vdW-DF2 gives Si(nPr)(OMe)3 adsorbed on bare Mo(110) (adsorbed without dissociation, 0.65/nm²) (remark: at best metastable, as a reacted form is lower in r2SCAN+rVV10) a shortest O_ads–Mo_surf bond distance of 2.49 Å.